{"compound": "SrYAgSe3", "space_group": "P2_1/m, monoclinic", "system": "neutral missing Y atom, supercell size: 24 atoms, reference: pure elements", "method": "SevenNet-0 (machine-learned potential)", "ΔEf [eV]": 6.32}
{"compound": "La3Rh2CuIn3", "space_group": "P31m, trigonal", "system": "neutral In on the La site, supercell size: 27 atoms, reference: pure elements", "method": "r²SCAN", "ΔEf [eV]": 1.64}